CaMnO3 [Pnma], gap: HSE06, wavelength: 248, period: 100, width: 30, height: 150 / r2SCAN with the gap of HSE06, with independent particles / Re(ñ) of the film at 248 nm 2.46 / imaginary part of the film's refractive index at 248 nm 1.87
Ca2FeCrO5 [Pnma], gap: own, wavelength: 248, period: 100, width: 30, height: 150 / r2SCAN+U, with independent particles / Re(ñ) of the film at 248 nm 2.15 / imaginary part of the film's refractive index at 248 nm 0.64
Li2Sr3Bi3 [Cmcm, No. 63], gap: HSE06, wavelength: 248, period: 100, width: 30, height: 150 / r2SCAN+rVV10, with independent particles / Re(ñ) of the film at 248 nm 1.40 / imaginary part of the film's refractive index at 248 nm 2.21
rhombohedral Al4C3, gap: HSE06, wavelength: 248, period: 100, width: 30, height: 300 / r2SCAN with the gap of HSE06, with independent particles / Re(ñ) of the film at 248 nm 3.81 / imaginary part of the film's refractive index at 248 nm 0.71
alpha-MnMoO4, gap: HSE06, wavelength: 248, period: 100, width: 30, height: 150 / r2SCAN+U with the gap of HSE06, with independent particles / Re(ñ) of the film at 248 nm 2.54 / imaginary part of the film's refractive index at 248 nm 0.13
MgCd2ZnTe4 [I-4], gap: G0W0, wavelength: 248, period: 100, width: 30, height: 150 / r2SCAN with the gap of G₀W₀@r2SCAN, with independent particles / Re(ñ) of the film at 248 nm 3.19 / imaginary part of the film's refractive index at 248 nm 1.39
K4Fe2O5 [P21/c, No. 14], gap: HSE06, wavelength: 248, period: 100, width: 30, height: 150 / r2SCAN with the gap of HSE06, with independent particles / Re(ñ) of the film at 248 nm 2.15 / imaginary part of the film's refractive index at 248 nm 0.84
In3GaTi2O10 [P21, No. 4], gap: G0W0, wavelength: 248, period: 100, width: 30, height: 150 / r2SCAN+U with the gap of G₀W₀@r2SCAN, with independent particles / Re(ñ) of the film at 248 nm 3.02 / imaginary part of the film's refractive index at 248 nm 0.54
Hf4PdCu [Cmmm, No. 65], gap: HSE06, wavelength: 248, period: 100, width: 30, height: 150 / PBEsol, with independent particles / Re(ñ) of the film at 248 nm 2.20 / imaginary part of the film's refractive index at 248 nm 2.33
NdCu3Fe4O12 [Im-3, No. 204], gap: own, wavelength: 248, period: 100, width: 30, height: 150 / r2SCAN+U, with independent particles / Re(ñ) of the film at 248 nm 1.20 / imaginary part of the film's refractive index at 248 nm 1.55